With r²SCAN, we obtain for AgAu2Ba6Ni (#146) a Ba 5p orbital occupancy per atom of 6.0, a barium 5p band centre (filled states only, Fermi level at zero) of -14.38 eV, a Ni 3d orbital occupancy per atom of 9.2, a nickel 3d band centre (filled states only, Fermi level at zero) of -1.34 eV, an Ag 4d orbital occupancy per atom of 9.9 and a silver 4d band centre (filled states only, Fermi level at zero) of -5.01 eV. Calculations on IrLa5Se4 (#139) with r2SCAN+rVV10 yield a La 5d orbital occupancy per atom of 2.1, a lanthanum 5d band centre (filled states only, Fermi level at zero) of -3.16 eV, a La 4f orbital occupancy per atom of 0.2, a lanthanum 4f band centre (filled states only, Fermi level at zero) of -2.43 eV, an Ir 5d orbital occupancy per atom of 8.0 and an iridium 5d band centre (filled states only, Fermi level at zero) of -2.63 eV. Calculations on CrO4Tl (#62) with r²SCAN yield an O 2p orbital occupancy per atom of 4.7 and a normalized first moment of the occupied O 2p projected density of states about the VBM of -2.08 eV. Calculations on Au6Cu2Zn (#136) with r²SCAN yield a Cu 3d orbital occupancy per atom of 9.8, a copper 3d band centre (filled states only, Fermi level at zero) of -2.49 eV, an Au 5d orbital occupancy per atom of 9.8, a gold 5d band centre (filled states only, Fermi level at zero) of -4.69 eV, a Zn 3d orbital occupancy per atom of 10 and a zinc 3d band centre (filled states only, Fermi level at zero) of -7.80 eV. With r²SCAN, we obtain for FeNi4Pt4 (#139) a Fe 3d orbital occupancy per atom of 6.5, an iron 3d band centre (filled states only, Fermi level at zero) of -3.86 eV, a Ni 3d orbital occupancy per atom of 8.7, a nickel 3d band centre (filled states only, Fermi level at zero) of -2.12 eV, a Pt 5d orbital occupancy per atom of 9.0 and a platinum 5d band centre (filled states only, Fermi level at zero) of -3.65 eV. With r²SCAN, we obtain for Heusler LiNi2Sn a Ni 3d orbital occupancy per atom of 9.0, a nickel 3d band centre (filled states only, Fermi level at zero) of -1.75 eV, a Sn 5s orbital occupancy per atom of 1.4, a tin 5s band centre (filled states only, Fermi level at zero) of -8.44 eV, a Sn 5p orbital occupancy per atom of 3.3 and a tin 5p band centre (filled states only, Fermi level at zero) of -3.73 eV. With r²SCAN, we obtain for AlIn3Na4Se8 (#166) an In 5s orbital occupancy per atom of 1.0, a normalized first moment of the occupied In 5s projected density of states about the VBM of -5.47 eV, an In 5p orbital occupancy per atom of 1.6, an Al 3p orbital occupancy per atom of 1.7, a Se 4p orbital occupancy per atom of 4.8 and a normalized first moment of the occupied Se 4p projected density of states about the VBM of -1.82 eV. With r²SCAN, we obtain for Ga11NO15 (#1) a Ga 4s orbital occupancy per atom of 0.5, a normalized first moment of the occupied Ga 4s projected density of states about the VBM of -6.10 eV, a Ga 4p orbital occupancy per atom of 0.8, a normalized first moment of the occupied Ga 4p projected density of states about the VBM of -3.98 eV, an O 2p orbital occupancy per atom of 4.9 and a normalized first moment of the occupied O 2p projected density of states about the VBM of -3.02 eV.